compound; symmetry; method; result
monoclinic C9H3N3; C2/c; r2SCAN+rVV10; "d_NN(C–H) 1.08 Å; shortest C–C bond length 1.21 Å; d_NN(C–N) 1.34 Å"
triclinic C3H6F3O3SSe2; P-1; HSE06 hybrid DFT; calculated energy band gap 1.93 eV
C2H2O4Pb; P212121; r2SCAN+SOC; "VB spin splitting 0.00 meV; spin splitting of the conduction band 92 meV"
monoclinic CuMoO3F2; P21/m; r2SCAN+U; calculated smallest direct gap 2.89 eV
cubic Ta2NbMo; Fm-3m; r2SCAN meta-GGA; E_form -0.08 eV atom⁻¹
CaMgAu2Al2; P-3m1; r2SCAN meta-GGA; DOS at the Fermi level (SOC included) 0.35 per eV per atom
Sb2(PO4)3; R-3; r2SCAN meta-GGA; "average QTAIM charge of Sb 2.98 e; average QTAIM charge of P 3.90 e; average QTAIM charge of O -1.47 e"
tetragonal Ca2Cu4Ga3Sn; P-4m2; r2SCAN meta-GGA; DOS at the Fermi level (SOC included) 0.37 per eV per atom